First-principles data

- amorphous 5:1:3 indium-gallium-zinc oxide, O atom (neighbours In at 2.08 Å (which has 5 O), In at 2.16 Å (6 O), In at 2.19 Å (5 O), In at 2.33 Å (6 O); 2.54 Å from the defect) at an O vacancy (charge 0; the missing O was bonded to 3 In and 1 Zn; nearest metals Zn at 1.6 Å, In at 2.0 Å, In at 2.2 Å, In at 2.4 Å and In at 3.6 Å), convolved with a 1 eV broadening function, energies calibrated on the observed peak of ZnO: r2SCAN with half a core hole (remark: such values missed their lab check; a learned potential made the glass; it may ionize in a larger cell) photon energy at which the O K-edge absorption cross section first reaches 0.25 Mb 531.00 eV, spectral centroid E_c of the oxygen K-edge absorption in the range 528 to 548 eV 538.42 eV, energy of the 1st of 3 peaks in the oxygen K-edge X-ray absorption spectrum 532.4 eV, O K-edge absorption peak energy (2nd of 3 peaks) 538.1 eV, O K-edge absorption peak energy (3rd of 3 peaks) 541.7 eV
- amorphous 5:1:6 indium-gallium-zinc oxide, O atom (of those within 4 Å) whose 1s level changes most at an O vacancy (charge +2): r2SCAN with a full core hole (remark: such values missed their lab check; a learned potential made the glass; some sites aren't minima in HSE06; some sites include a lasting rearrangement of the glass) mean O K-edge absorption onset over 16 sites (cross-section threshold 0.25 Mb, 1 eV broadening, calibrated to the measured ZnO peak) 531.28 eV, O K-edge onset (σ = 0.25 Mb, 1 eV broadening, calibrated to expt. ZnO peak, min. of 16 sites) 530.46 eV, photon energy at which the O K-edge absorption cross-section rises to 0.25 Mb (highest of 16 sites, 1 eV broadening, calibrated on the experimental ZnO peak) 532.19 eV, site-to-site variation in the oxygen K-edge onset (1σ, 16 sites) 0.50 eV, normalized first moment of the O K-edge absorption spectrum over 528–548 eV (1 eV broadening, calibrated to the measured ZnO peak, 16-site average) 538.34 eV, minimum over 16 sites of the intensity-weighted mean energy of the O K-edge absorption in the 528–548 eV range, with 1 eV broadening and calibration to the measured ZnO peak 537.74 eV